Calculated properties

ωB97M-V/SMD//B3LYP-D4 with no outer waters run on [Sn(HPO4)(H2O)3]⁰(aq), distorted seesaw, singlet, ligand bound by 1 phosphoryl O, protonated at phosphoryl O; ligand, in any protonation state: phosphate finished: net atomic charge of tin from intrinsic atomic orbitals = 1.19 e, HPO4 ligand group charge from intrinsic atomic orbital analysis = -1.45 e, mean IAO partial charge on the H₂O ligands = 0.09 e, IAO charge on the most positive H = 0.428 e
ωB97M-V/SMD//B3LYP-D4 with no outer waters run on aqueous [SnF(OH)3]²⁻, seesaw, singlet finished: net atomic charge of tin from intrinsic atomic orbitals = 0.94 e, partial charge of the coordinated fluorine atom in the intrinsic atomic orbital basis = -0.83 e, average IAO charge per hydroxide ligand = -0.71 e, IAO charge on the most positive H = 0.357 e
ωB97M-V/SMD//B3LYP-D4 with no outer waters run on aqueous [SnF2(H2O)4]²⁺, octahedral, singlet finished: net atomic charge of tin from intrinsic atomic orbitals = 2.18 e, mean q_IAO per F ligand = -0.62 e, mean IAO partial charge on the H₂O ligands = 0.26 e, IAO charge on the most positive H = 0.469 e
ωB97M-V/SMD//B3LYP-D4 with no outer waters run on aqueous [SnCl4(H2O)2], octahedral, singlet finished: net atomic charge of tin from intrinsic atomic orbitals = 1.45 e, mean q_IAO per Cl ligand = -0.46 e, mean IAO partial charge on the H₂O ligands = 0.20 e, IAO charge on the most positive H = 0.449 e
ωB97M-V/SMD//B3LYP-D4 with no outer waters run on [Sn(C2H3O2)(OH)5]²⁻(aq), octahedral, singlet, ligand bound by 1 carboxyl O; ligand, in any protonation state: acetate finished: net atomic charge of tin from intrinsic atomic orbitals = 1.90 e, intrinsic atomic orbital charge on the acetate ligand = -0.69 e, average IAO charge per hydroxide ligand = -0.64 e, IAO charge on the most positive H = 0.375 e
ωB97M-V/SMD//B3LYP-D4 with no outer waters run on [SnCl3(OH)(H2O)2]⁰(aq), singlet with an octahedral ligand arrangement finished: net atomic charge of tin from intrinsic atomic orbitals = 1.58 e, mean q_IAO per Cl ligand = -0.47 e, mean IAO partial charge on the H₂O ligands = 0.19 e, IAO partial charge of the OH ligand = -0.54 e, IAO charge on the most positive H = 0.446 e